Formula  Space group  Functional  Remark  Formation energy [eV per atom]
Au1 Ga2 Hg1  Cmcm  r²SCAN+SOC  doubtful: it includes the strain energy of another functional's geometry  -0.04